Simulation summary

| crystal | space group | case | method | remark | result |
|---|---|---|---|---|---|
| CaBaSi₄ | P2/m, #10 | - | vdW-DF | - | mean density of states in a window of roughly ±0.4 eV centred on EF 0.207 states/eV per atom |
| In₂Pd₃Ag₃Au₂ | Pm, #6 | - | PW91 | - | mean density of states in a window of roughly ±0.4 eV centred on EF 0.321 states/eV per atom |
| Cd₃SSe₂ | P3̄m1, #164 | - | LDA | doubtful: the average over energy may be far from the value at the Fermi level itself, and can even change the other way | mean density of states in a window of roughly ±0.4 eV centred on EF 0.285 states/eV per atom |
| PdBi | P6₃/mmc, #194 | - | GGA-PBE | - | mean density of states in a window of roughly ±0.4 eV centred on EF 0.506 states/eV per atom |
| Cr3Si-type triniobium aluminide | - | - | WC | - | mean density of states in a window of roughly ±0.4 eV centred on EF 1.311 states/eV per atom |
| C15 Zn₂Hf | - | neutral Zn vacancy, 24-atom cell | r²SCAN | doubtful: the average over energy may be far from the value at the Fermi level itself, and can even change the other way | mean density of states in a window of roughly ±0.4 eV centred on EF 0.903 states/eV per atom |
| TaSiC2 | P3m1 | As substituting for C (next to 1 Si and 3 Ta), 25% As | GGA-PBEsol | doubtful | mean density of states in a window of roughly ±0.4 eV centred on EF 0.325 states/eV per atom |
| corundum-type titanium(III) oxide | - | - | GGA-PBE | doubtful | mean density of states in a window of roughly ±0.4 eV centred on EF 0.504 states/eV per atom |
| MoTiSe₄ | P6̄m2, #187 | - | LDA+SOC | doubtful: the average over energy may be far from the value at the Fermi level itself, and can even change the other way | mean density of states in a window of roughly ±0.4 eV centred on EF 0.327 states/eV per atom |
| molybdenum mononitride | P6₃/mmc, #194 | W substitutional on Mo (site 1 of 2), 1 in 16 | GGA-PBEsol | - | mean density of states in a window of roughly ±0.4 eV centred on EF 0.407 states/eV per atom |
| HfZrCN | P3m1 | Se substituting for N, 1 in 9 | GGA-PBEsol | - | mean density of states in a window of roughly ±0.4 eV centred on EF 0.317 states/eV per atom |
| B20 nickel monosilicide | P2₁3, #198 | neutral Si vacancy, 32-atom cell | RPBE | - | mean density of states in a window of roughly ±0.4 eV centred on EF 0.367 states/eV per atom |
| CuAlSiSe4 | C2 | Mg substituting for Cu, 1 in 6 | AM05 | doubtful | mean density of states in a window of roughly ±0.4 eV centred on EF 0.260 states/eV per atom |
| TaNbAl6 | Cmmm | W substituting for Nb, under -0.75% of biaxial strain in the (010) plane ({001} on the underlying tetragonal axes), 1 in 4 | GGA-PBEsol | - | mean density of states in a window of roughly ±0.4 eV centred on EF 0.183 states/eV per atom |
| Ni₄Pd₂PtFe | P4mm, #99 | Ir substitutional on Pt, 1 in 4 | GGA-PBEsol | - | mean density of states in a window of roughly ±0.4 eV centred on EF 1.225 states/eV per atom; spin polarization P close to the Fermi level -37.72 %; total spin moment ms of the cell 25.51 μ_B; maximum spin magnetic moment on a single atom 2.945 μ_B |
| RhTi₂ | I4/mcm, #140 | Ag substitutional on Rh, 25% Ag | TPSS | - | mean density of states in a window of roughly ±0.4 eV centred on EF 1.543 states/eV per atom |